(2,4-dimethylpentadienyl)(ethylcyclopentadienyl)ruthenium adsorbed on bare Co(0001), coverage 0.68 × 10¹⁴ cm⁻², molecular state by rev-vdW-DF2 (remark: partly dissociated, with a bond stretched by over 18%; at best metastable, as a reacted form is lower in r2SCAN+rVV10) -> shortest Ru(adsorbate)-Co(surface) bond length 2.43 angstrom